DFT results

r2SCAN+rVV10 predicts that the (010) surface plane of MnRuP2 (Pmc2_1, No. 26) (6.1 Å film) has a net magnetization of 0.7 Bohr magnetons per atom.
PBEsol predicts that the (110) surface plane of bcc Fe (17.7 Å film) has a net magnetization of 2.2 Bohr magnetons per atom.